According to CCSD(T)//ωB97X-D3(BJ), the gas-phase dissociative ionization e⁻ + Ta(NEt)H3 → Ta(NEt)H2⁺ + H + 2 e⁻ (remark: not checked against measurements) has a thermodynamic threshold energy at 0 K of 10.40 eV. At the RPBE//rev-vdW-DF2 level, the (011) surface of NiSi (nickel silicide) in Pnma (outer planes as cut: Ni2/Si2/Si2/Ni2 at depths of 0.0/0.8/1.7/2.5 Å, axes: 5.2 × 3.4 × 5.6 Å) (remark: not checked against measurements) shows an E_vac − EF of 4.28 eV. As measured, NiSi (Pnma) has a work function of 4.84 eV. According to HISS, an N dangling bond (backed by three Al) near the interface of Al2O3 on Al0.25Ga0.75N(0001) (1.1 Å into the Al0.25Ga0.75N from interface 2, the N face, (000-1), of Al0.25Ga0.75N against Al2O3, total charge +1, reaction: among the atoms of N-H + H on an anion, a step that breaks N-H, Al-O and O-H and forms N-H and O-H) (remark: one path at one site in one model; a more direct path may be much lower; not checked against measurements) has an activated-complex energy relative to an isolated uncharged dangling bond, H2 in vacuum and a hole at the Al0.25Ga0.75N valence-band top of -3.52 eV. According to PBEsol, polar orthorhombic (Pca21) ZrO2 with Ce on 6.25% of the cation sites ((001) film at -2% biaxial strain, one quasi-random Zr30Ce2O64 cell, single domain, axis 1 the long one and 3 along the polarization as counted from fluorite) (remark: not checked against measurements) has an elastic tensor component C11 of 416 GPa, an elastic tensor component C22 of 377 GPa, an elastic tensor component C33 of 392 GPa, an elastic tensor component C23 of 147 GPa, an elastic tensor component C13 of 140 GPa and an elastic tensor component C12 of 191 GPa. According to B3LYP-D4/C-PCM, the second transition state in the aqueous cleavage of the Si-Si bond of SiH2F-SiH3 (a cluster model of silicon) by F⁻ (3 further explicit waters, etchant at 1 mol/L, associative path; at this point: Si-Si breaks) has a Si–Si(leaving group) distance of 3.441 Å and an abs(ν_imag) of 48 cm^-1. According to HSE06 ΔSCF on r2SCAN+rVV10 geometries, a surface O atom (bonded to 2 H and Zn; donating an H bond to Cl, donating an H bond to O; 0.2 Å below the adsorbate-free surface's top heavy atom) beside reacted HCl (split into Cl (on In) and H (on O)) on amorphous InGaZnO4 with 6.9 OH groups/nm² (adsorption density 0.86 nm⁻²) (remark: its lab check passed, but had no case like this; one small patch, and a learned potential made the glass; the surface is metastable, as it has a lower form; other products may be lower) has an O 1s binding energy (referenced to the vacuum level of the adsorbate-free surface, calibrated to one measured line) of 537.45 eV and an oxygen 1s core-electron binding energy shift (ΔCEBE) from the same level in the substrate of 2.92 eV. According to HSE06 on r2SCAN+rVV10 geometries, a freestanding AlN thin film with (0001) orientation and 6 cation layers derived from the wurtzite structure (P63mc) ((2×2) cell, Cl⁻(ads) on the + face, H⁺(ads) on the − face, 2 of each per 33 Å²) (remark: not checked against measurements; includes the effect of the field from its faces' net charge) has a surface excess energy per unit area relative to the parent crystal and gaseous HCl at 0 K, averaged over both sides of 0.893 J m⁻² and a ΔE vs. bulk WZ (P63mc) + free HCl at 0 K of 154.7 meV per cation. According to RPBE, the W vacancy on bcc W(111) (in a larger cell of 135 sites, ideal cut) (remark: the same calculation in r2SCAN missed its lab check on pure metals' adatoms; this ideal face wouldn't be stable in equilibrium) has a diffusion barrier Em of 1.91 eV. According to DD-PBE0, one F atom replacing one O atom in amorphous In-Zn oxide (In:Zn atomic ratio 2:1) (at an O site originally bonded to Zn at 1.87 Å, In at 2.04 Å, Zn at 2.05 Å) (remark: a learned potential made the glass; not checked against measurements; one site in one model) has a reaction energy for filling the oxygen vacancy with ½F2 (charge state 0 → +1, Fermi level at the CBM, negative if favorable) of -3.79 eV and a reaction energy for filling the oxygen vacancy with ½F2 (charge state +2 → +1, Fermi level at the CBM, negative if favorable) of -5.23 eV. According to HISS, a Ge dangling bond (backed by three Ge) with added H near the interface of GeO2 on Ge(001) (model 2) (in the germanium, 2.3 Å away from interface 1) (remark: one site in one model; a lower structure may be missing; not checked against measurements) has an E_bind of H (isolated-atom reference, positive = stable against loss of the atom), same charge 0 with and without the atom of 3.21 eV, an E_bind (isolated H atom reference, EF = E_VBM(Ge), > 0 if bound) of 3.21 eV, a binding energy relative to an isolated H atom with the Fermi level at Ge midgap (positive = bound) of 3.01 eV and a H binding energy with respect to the isolated atom, Fermi energy at the conduction-band edge of Ge (positive if binding is favourable) of 2.55 eV. At the r2SCAN+rVV10 level, Cu(100) with a quarter monolayer of I (remark: the added element's arrangement is assumed) shows an E_vac − EF of 4.48 eV. According to r2SCAN, Pca21-phase Hf0.5Zr0.5O2 doped with 6.25% La and 6.25% Al (cation-site basis) and containing 3.12% compensating O vacancies (O-site basis) (unstressed, a single quasi-random Hf14Zr14La2Al2O62 supercell, uniform P reversal in which polar and spacer layers trade places) (remark: the same calculation in r2SCAN+rVV10 missed its lab check; the polar phase is strongly distorted; includes an atom's hop to another site; real films switch at far lower fields) has an intrinsic coercive field for forward switching, from the steepest slope of the energy path of 5.5 MV/cm and an intrinsic switching field from the maximum slope of the energy path, backward of 5.5 MV/cm. According to scalar-relativistic MP2, the Se + Ru system (two neutral atoms in free space) (lowest state found, E(AB) − E(A) − E(B)) (remark: not checked against measurements; far from CCSD(T), as second order isn't enough) has an interaction potential at an internuclear distance of 1.5 Å of 11.17 eV and an interaction potential at an internuclear distance of 1.6 Å of 4.786 eV. At the HSE06 level, Ir_Al in alpha-Al2O3 (net magnetization 2 μB (q = -2), 1 μB (q = -3)) (remark: one charge is never the lowest (negative U); the spin is unsure; one vibration describes it poorly; from an extrapolated curve; such values missed their lab check) shows a Huang–Rhys factor on the q = -3 potential energy surface, starting from the q = -2 structure of 96. According to HSE06, free-standing 2H-WS2 monolayer with Te at the S site (remark: not checked against measurements) has a neutral defect formation energy (solid tellurium and α-sulfur references) of 1.28 eV. At the ωB97M-V//r2SCAN+rVV10 level, SiMe3Cl adsorbed on bare Si0.5Ge0.5(100), with buckled dimers (p(2×2)) (coverage 0.82 per nm², intact) (remark: the same calculation in r2SCAN+rVV10 missed its lab check; one random arrangement of the alloy; at best metastable, as a reacted form is lower in r2SCAN+rVV10) shows an adsorption energy (negative if bound) of -0.85 eV. At the HSE06-D3(BJ)//r2SCAN+rVV10 level, the etch step (*O)3ZrF + HCl(g) → (*O)2ZrClF···*OH (HCl adding across the Zr-O back bond; Zr in place of the reacting Si atom) on α-cristobalite SiO2(101) with 4.9 single silanols per nm² (1.63 nm² cell) (remark: r2SCAN+rVV10 missed its lab check on barriers; a lower adsorbed state, with the proton already passed, may exist) shows an energy barrier from the adsorbed reactants to the transition state of 0.27 eV. According to r2SCAN+rVV10, a freestanding (010)-oriented antipolar Pbca HfO2 thin film with a thickness of 4 cation layers (hkl relative to a 10.0 Å × 5.2 Å × 5.0 Å cell, unpassivated) (remark: this method missed its lab check; it may have no barrier to the lower form; only metastable) has a Δd_1,2/d_bulk (cation layers counted from the surface, average of both surfaces) of -4.6 % and a Δd_2,3/d_bulk (cation layers counted from the surface, average of both surfaces) of 1.2 %. At the ωB97M-V//PBE0-D3(BJ) level, the gas-phase reaction Sn(NMe2)3 → Sn(NMe2)2 + NMe2 (remark: not checked against measurements) shows a ΔH_diss(298 K) of the bond of 77.8 kJ/mol, a Gibbs free energy change of the reaction at 298 K and 1 bar of 25 kJ/mol, a Gibbs free energy change of the reaction at 500 K and 1 bar of -13 kJ/mol and a Gibbs free energy change of the reaction at 700 K and 1 bar of -50 kJ/mol. According to rev-vdW-DF2, NiO(CH2CHCH2) on Ni(111) has an adsorbate net charge from Bader charge analysis of -0.89 e, a Δφ on adsorption at 0.85 nm² per adsorbate of -0.84 eV and an upper end of the adsorbate's harmonic vibrational spectrum of 3079 cm^-1. According to a collision-limit estimate on ωB97M-V//PBE0-D3(BJ), the gas-phase reaction Sn(OtBu)4 → Sn(OtBu)3 + OtBu (remark: not checked against measurements) has an upper limit of log10 k∞ (k∞ in s⁻¹) at 200 °C of -15.7, an upper limit of log10 k∞ (k∞ in s⁻¹) at 300 °C of -9.3 and an upper limit of log10 k∞ (k∞ in s⁻¹) at 400 °C of -4.8. According to ωB97X-D3(BJ), gaseous Ir(allyl)(CO)⁻ (doublet, anion of: (allyl)(carbonyl)iridium) has a Hirshfeld charge on Ir of -0.24 e, a Hirshfeld partial charge on the allyl moiety of -0.42 e, a carbonyl ligand Hirshfeld charge q(CO) of -0.34 e, a Hirshfeld spin population on the Ir atom of 0.64, a Hirshfeld spin population on the allyl ligand of 0.18 and a Hirshfeld ρs(CO ligand) of 0.17. According to ωB97M-V//ωB97X-D3(BJ), the gas-phase dissociation Ru(allyl)(CO)2⁻ → Ru(CO)2⁻ + allyl (remark: not checked against measurements) has a dissociation energy D_0 of 3.59 eV. According to HSE06 on r2SCAN geometries, Fe substituting for Ga at the As core of a 90° Shockley partial in GaAs (gallium arsenide) in F-43m (Burgers vector 1/6⟨112⟩, line along ⟨110⟩, glide plane (111), core structure: glide set, with the double-period reconstruction, one defect per 16.0 Å of line) (remark: the same calculation in r2SCAN missed its lab check in Si; includes the potential of a charged line, which depends on the cell) has a dislocation binding energy for a Fermi level 0.25 eV above the valence band maximum, positive if attractive of 0.65 eV and a dislocation binding energy for a Fermi level 1.11 eV above the valence band maximum, positive if attractive of 0.76 eV.